First-principles data

Task: estimate the r2SCAN result for an interstitial C atom paired with an interstitial H atom in diamond cubic Si (Fd-3m) (charge 0, C1 symmetry, local vibrational mode: the highest of 7, mainly a stretch of C-H).
Answer: mode frequency (harmonic) 2946 cm^-1, harmonic wavenumber for a supercell of 64 lattice sites with single-k-point sampling 2968 cm^-1, wavenumber ν̃ in the harmonic approximation for ²H on the defect's H site 2159 cm^-1 and harmonic vibrational wavenumber after ¹²C → ¹³C isotopic substitution of the defect's C 2937 cm^-1